bond scission in HCOOH* to give HCO* and OH* on Rh(111) with a pre-existing CH2CHCH2 adlayer of density 3.0 nm⁻² (surface cell area 1.01 nm²) was studied in harmonic transition-state theory on r2SCAN+rVV10//rev-vdW-DF2 (remark: the same calculation in rev-vdW-DF2 missed its lab check on clean surfaces' barriers; the slab's lower magnetic state isn't used), where its log10 of the forward rate constant in s⁻¹ at 200 °C equals 9.7, its log10 of the forward rate constant in s⁻¹ at 300 °C equals 10.2 and its log10 of the forward rate constant in s⁻¹ at 400 °C equals 10.4.